Calculated properties

[PBEsol] orthorhombic CoRu₂ [Cmcm]: bulk modulus = 320 GPa
[LDA] monoclinic CaLaY₂Te₄ [P2/m], uniaxial [001] strain of +1.6%: electronic density of states near the Fermi level (within about 0.2 eV) = 0.548 states/eV per atom
[PBEsol] tetragonal Sr₂RhCoSi₂ [P-4m2], (001)-plane biaxial strain: +3.6%, cell clamped out of plane: electronic density of states near the Fermi level (within about 0.2 eV) = 0.725 states/eV per atom, direction-averaged in-plane stress σ_ip (positive for tension) = 5.128 GPa
[LDA] delta-Ni₂Si: electronic density of states near the Fermi level (within about 0.4 eV) = 0.405 states/eV per atom
[MS2] B1 CdSe, uniaxial [001] strain of -1.5%: theoretical band-gap energy = 0.00 eV [experimental value: unstrained CdSe (hexagonal, P63mc): band gap = 1.75 eV (293 K)]
[PBEsol] orthorhombic Mn₄Co₃Ni [Amm2]: electronic density of states near the Fermi level (within about 0.2 eV) = 1.087 states/eV per atom, G_VRH = 106.8 GPa, Young's modulus (Voigt–Reuss–Hill average) = 286.3 GPa, ν_H = 0.340, polycrystalline longitudinal elastic wave velocity v_l = 6.878 km/s, transverse wave speed c_T in a polycrystalline solid = 3.384 km/s
[rev-vdW-DF2] monoclinic As₂Se₃ [C2/m]: directional harmonic mean hole mass ⟨1/m_h*⟩⁻¹ = 0.259 m_e
[optB88-vdW] TiNb3SSe7 [P3m1]: electronic density of states near the Fermi level (within about 0.4 eV) = 0.527 states/eV per atom
[AM05] Hf2Cu2GeSiAs2 [P-4m2]: atomic volume = 15.6 Å3/atom
[LAK] KTlMnSnI6 [R3]: magnetic moment = 0.50 μ_B/atom
[r2SCAN] Cu5AgP [P4/mmm], +4.5% shear strain between [110] and [001]: mean distance to the closest neighbouring atom = 2.393 Å, distance from copper to the closest atom in its first coordination shell = 2.305 Å, distance from Cu to its farthest first-shell neighbor = 3.106 Å
[PBEsol] RbKNaP [P63mc] (remark: without LO-TO splitting): highest phonon wavenumber at q = 0 (without LO–TO splitting) = 176 1/cm
[r2SCAN] trigonal SnGe₂SeTe₂ [P-3m1], (11-20)-plane biaxial strain: +3%, cell clamped out of plane (remark: doubtful: the gap is so narrow that the bands may be crossed or inverted): theoretical lowest direct bandgap = 0.172 eV
[r2SCAN] tetragonal Pd₈Al [I4/mmm]: formation enthalpy = -0.31 eV/atom
[optB86b-vdW] LuNiP2 [P4/nmm] (remark: doubtful: it includes the strain energy of another functional's geometry): formation enthalpy = -0.98 eV/atom
[WC] rhombohedral Mg₂HfGeO₆ [R3], uniaxial [0001] strain of +2.4%: electron effective mass = 0.43 m_e
[MACE-MPA-0 (machine-learned potential)] tetragonal MnFe₄Co₂Pd [P4₂/mmc]: formation enthalpy = 0.08 eV/atom
[PET-OMat-S (machine-learned potential)] orthorhombic Mn₂FeSn₃ [Cmmm] (remark: without LO-TO splitting): highest phonon wavenumber at q = 0 (without LO–TO splitting) = 251 1/cm
[MACE-MPA-0 (machine-learned potential)] monoclinic BaBi₂ [P2₁/m]: G_VRH = 15.79 GPa, Young's modulus (Voigt–Reuss–Hill average) = 40.46 GPa, ν_H = 0.281, polycrystalline longitudinal elastic wave velocity v_l = 2.553 km/s, transverse wave speed c_T in a polycrystalline solid = 1.409 km/s, Debye temperature from elastic constants = 138.3 K
[PBEsol] Sc3Ag3VTe8 [R-3m], at 1.5 GPa: atomic volume = 25.6 Å3/atom
[LAK] rhombohedral Ti₃Nb₂V₂N₇ [R3m], P = 20 GPa: electronic density of states near the Fermi level (within about 0.4 eV) = 0.518 states/eV per atom
[r2SCAN] orthorhombic Hf₄Ni [Ibam] (remark: doubtful: it includes the strain energy of another functional's geometry): formation enthalpy = -0.14 eV/atom
[PBEsol] cubic Sc₄GeTe₃ [Pm-3m]: bulk modulus = 75 GPa
[TASK] rhombohedral Pb₃CdSe₂Te₂ [R-3m]: theoretical lowest direct bandgap = 1.661 eV